Calculated properties

r²SCAN predicts that Cd₂Co (Fddd) has a density of states within about 0.4 eV of the Fermi energy of 0.490 states/eV per atom, a spin polarisation in the vicinity of the Fermi level of -35.14 % and a largest single-site spin moment (m_max) of 1.543 Bohr magnetons. HSE06 predicts that AuGeInS₂Se₂ (C2) (uniaxial strain ε = -1.6% along [100]) has an electron effective mass m* of 0.17 m_e. GGA-PBEsol gives La2PtAs2 (P63/mmc) (-1.5% biaxial strain in the (0001) plane) a density of states within about 0.2 eV of the Fermi energy of 0.283 states/eV per atom, a strain energy of 6.987 meV atom⁻¹ and a direction-averaged in-plane stress σ_ip (positive for tension) of -2.635 GPa. HSE06 gives GeSi₂TaW₂ (Amm2) (pressure: 5 GPa) a calculated energy band gap of 0.00 eV. HSE06 gives MoCo3B2 (P6/mmm) (on the lattice of NbCo3B2) a spin polarisation in the vicinity of the Fermi level of -22.68 % and a largest single-site spin moment (m_max) of 1.472 Bohr magnetons. LDA predicts that Co₂NiRh (Pmm2) has a ΔH_f of 0.05 eV per atom. r²SCAN gives Sr4Sc2C (I41/amd) (at 1.5 GPa) a relative volume change of -5.738 %. r²SCAN gives CoPtSi₂Sr₂ (P4̄m2) an average volume per atom of 23.9 Å³ per atom. WC predicts that S₂Sc₂Se (Immm) (applied [001]–[100] shear of +1.5%) has an electron effective mass m* of 0.46 m_e. SevenNet-l3i5 (machine-learned potential) predicts that IrSbTa₅V (Pmm2) has a ΔH_f of -0.23 eV per atom. HSE06 gives RbCdSbCl6 (P312) (+2.4% biaxial strain in the (0001) plane, other dimensions held) a calculated energy band gap of 4.24 eV. GGA-PBEsol predicts that CdPb₂SnTe₄ (Cccm) (uniaxial strain ε = -1.6% along [100]) has a density of states within about 0.4 eV of the Fermi energy of 0.133 states/eV per atom, a strain energy of 1.326 meV atom⁻¹ and a uniaxial stress (tension positive) of -0.808 GPa. GGA-PBEsol gives Fe₅Pd₂Pt (Cmmm) a density of states within about 0.2 eV of the Fermi energy of 0.903 states/eV per atom, a spin polarisation in the vicinity of the Fermi level of -56.89 % and a largest single-site spin moment (m_max) of 2.730 Bohr magnetons. WC gives CdRb₂Sb₂Sr (P4̄m2) a direction-averaged hole mass m_h (harmonic mean) of 0.693 m_e. GGA-PBEsol gives ordered In₀.₄Al₀.₆P₀.₂As₀.₈ (Imm2) (under biaxial strain of +3% in the (001) plane, other dimensions fixed) a strain energy of 19.33 meV atom⁻¹ and a direction-averaged in-plane stress σ_ip (positive for tension) of 4.001 GPa. GGA-PBEsol predicts that MgNi₉Y₂ (R3m) has a magnetic moment of 0.13 μB/atom. SevenNet-0 (machine-learned potential) predicts that CuLiMgSSnTe₃ (P1) has an average volume per atom of 29.0 Å³ per atom. PBE0 predicts that CHP₅O₃ (Cc) has a calculated E_g^dir of 2.463 eV. Stillinger-Weber (force field) predicts that Hg5Se4Te (R3m) has a polycrystalline shear modulus in the Voigt-Reuss-Hill approximation of 17.07 GPa, a VRH Young's modulus of 45.85 GPa, a C11 of 72.19 GPa, a C12 of 37.06 GPa, a C13 of 35.27 GPa and a C33 of 78.01 GPa. GGA-PBEsol predicts that Fe₂NbS₉Sr₃ (P3̄m1) has a density of states within about 0.4 eV of the Fermi energy of 0.558 states/eV per atom, a spin polarisation in the vicinity of the Fermi level of -32.26 % and a largest single-site spin moment (m_max) of 2.519 Bohr magnetons. BEEF-vdW predicts that Ba₃FeMn₂O₉ (P3m1) (under biaxial strain of -0.75% in the (0001) plane) has a magnetic moment of 0.27 μB/atom. In experiments on SnS2 (CdI2 type, P-3m1) at ambient pressure, the smallest direct gap is 2.88 eV (single crystal, forbidden direct transitions, optical absorption). LDA predicts that SnS2 (R-3m) (at 4 GPa) has a calculated E_g^dir of 1.188 eV. HSE06 gives InGa3PNBi2 (Pmm2) a calculated energy band gap of 0.00 eV. MACE-MPA-0 (machine-learned potential) predicts that Cu₅MoNb₆ (Immm) (remark: doubtful: it relaxed to a cell whose proportions differ from the given one's by over 8%) has a frequency of the lowest Γ-point optical mode (negative values denote imaginary frequencies) of -55.78 cm⁻¹.